| formula | symmetry | theory | result |
|---|---|---|---|
| Ba2Ir2Si2B | C2/m | r2SCAN meta-GGA | states at Fermi level with spin-orbit coupling 0.33 per eV per atom |
| Ba2OsN4 | P21/m | r²SCAN+SOC | r2SCAN gap with the coupling 2.44 eV |
| Ca2Ni2Zn3 | C2/m | r2SCAN meta-GGA | states at the Fermi level per eV per atom of its element (Ca 3d) 0.42; states at the Fermi level per eV per atom of its element (Ni 3d) 0.50; states at the Fermi level per eV per atom of its element (Zn 3d) 0.011 |
| Sc5Ga3 | P63/mcm | r2SCAN meta-GGA | unscreened plasma energy of free electrons 1.82 eV; lowest plasmon 14.04 eV; plasmonic quality −ε1/ε2 at 633 nm 0.36; sunlight absorbed by an opaque piece 46 %; daylight through a 10 nm film 37 %; width of hyperbolic range 0.00 eV |
| Hg6As2ICl2 | P-1 | r²SCAN+rVV10 | states at the Fermi level 0.065 per eV per atom |
| ZrZn4 | Fm-3m | r2SCAN meta-GGA | interband ε2 (0.5 eV) 76; interband ε2 (0.75 eV) 54; interband ε2 (1 eV) 40; interband ε2 (1.25 eV) 27; interband ε2 (1.5 eV) 23; interband ε2 (2 eV) 22 |
| La3Ir2Si2 | Cmcm | r2SCAN meta-GGA | elastic constant (C11) 183 GPa; elastic constant (C12) 69.7 GPa; elastic constant (C13) 80.9 GPa; elastic constant (C22) 142 GPa; elastic constant (C23) 64.7 GPa; elastic constant (C33) 132 GPa |
| Ba2CoNbO6 | I4/mmm | r²SCAN+U shifted to the HSE06 gap | refractive index at 589 nm (across c) 2.36; refractive index at 589 nm (along c) 2.65 |
| SrRhIrGa2 | I-4m2 | r2SCAN meta-GGA | resistivity times mean free path along worst axis 55.0 ×10⁻¹⁶ Ω m² |
| Mg2Pt9In | P4/mmm | r2SCAN meta-GGA | interband ε2 (3 eV) 13; interband ε2 (5 eV) 6.1 |
| C14H14Cl2N2OZn | P-1 | r²SCAN+rVV10 | hole mass (at 29° from a) 1.7 m_e; hole mass (at 2° from [11−1]) 2.0 m_e |
| ScFeGa2 | Cmcm | r2SCAN meta-GGA | magnetisation 0.40 T; spin polarisation at Fermi level -13 % |
| HfZr2NiRu2Al3 | Amm2 | r2SCAN meta-GGA | mean Bader basin volume (Hf) 14.0 Å³; mean Bader basin volume (Zr) 13.9 Å³; mean Bader basin volume (Ni) 24.6 Å³; mean Bader basin volume (Ru) 25.7 Å³; mean Bader basin volume (Al) 10.3 Å³ |
| RhIn6Bi2 | P-62m | r²SCAN+rVV10 | unscreened plasma energy of free electrons 5.01 eV; lowest plasmon 12.13 eV; plasmonic quality −ε1/ε2 at 633 nm 0.50; sunlight absorbed by an opaque piece 28 %; daylight through a 10 nm film 15 %; width of hyperbolic range 0.00 eV |
| Ca2Au3Ga4Sn | P-4m2 | r2SCAN meta-GGA | states at the Fermi level per eV per atom of its element (Ca 3d) 0.31; states at the Fermi level per eV per atom of its element (Au 5d) 0.088; states at the Fermi level per eV per atom of its element (Ga 4s) 0.048; states at the Fermi level per eV per atom of its element (Ga 4p) 0.41; states at the Fermi level per eV per atom of its element (Sn 5s) 0.053; states at the Fermi level per eV per atom of its element (Sn 5p) 0.23 |
| Cs3Rb(TeO3)2 | P-3m1 | r²SCAN+rVV10 | field gradient Vzz (O) 10.5 ×10²¹ V/m²; field gradient's asymmetry (O) 0.18; quadrupole coupling size (O) 6.50 MHz; highest NQR line (O) 1.94 MHz |
| La2AuN | Pnma | r²SCAN+rVV10 | calculated band gap 0.00 eV |
| Cs3Sn2Br5Cl2 | I4/mmm | r²SCAN+rVV10 | calculated least direct gap 1.00 eV; calculated band gap with spin-orbit coupling 0.80 eV |
| LaRhCuP2 | I-4m2 | r2SCAN meta-GGA | plasma frequency 3.82 eV; rms Fermi velocity 5.56 ×10⁵ m/s; resistivity times mean free path 19.0 ×10⁻¹⁶ Ω m²; lowest plasma frequency 3.63 eV; highest plasma frequency 4.18 eV; resistivity times mean free path along best axis 16.0 ×10⁻¹⁶ Ω m² |
| Sr6CuAg3 | P2_1/m | r2SCAN meta-GGA | nearest neighbours (Cu–Ag) 2.77 Å; nearest neighbours (Ag–Ag) 2.83 Å; nearest neighbours (Sr–Cu) 3.19 Å; nearest neighbours (Sr–Ag) 3.20 Å |
| Ca4HfTa3N8 | R-3m | r2SCAN meta-GGA | unscreened plasma energy of free electrons 4.69 eV; least unscreened plasma energy over polarisations 3.79 eV; lowest plasmon 1.82 eV; width of clear window above plasmon 0.00 eV; sunlight absorbed by an opaque piece 53 %; daylight through a 10 nm film 73 % |
| Ni7Si2P5 | Pbcn | r2SCAN meta-GGA | volume 12.2 Å³ per atom |
| La8P3OTe4 | R-3m | r²SCAN+rVV10 | electrons per atom (filled shells, La 5d) 2.0; band centre from the Fermi level (filled shells, La 5d) -2.84 eV; electrons per atom (filled shells, La 4f) 0.2; band centre from the Fermi level (filled shells, La 4f) -2.27 eV; electrons per atom (filled shells, P 3p) 3.7; band centre from the Fermi level (filled shells, P 3p) -2.68 eV |
| TaRuOsAl | F-43m | r2SCAN meta-GGA | absorption of a small sphere in water (400 to 700 nm) 4.1 μm²/μm³; absorption of a small sphere in water (700 to 1350 nm) 0.74 μm²/μm³ |